Simulation summary

[r2SCAN+D3(BJ)] tetragonal La4In2O(100) [I4/mmm], film thickness 4.9 Å: surface energy = 0.95 J/m²
[DFT-r2SCAN] ScMoO2 [R-3m], (11-20) surface, 9.1 Å film (remark: doubtful: a missing or small moment may come from starting with too little spin, or none): surface energy = 0.53 J/m²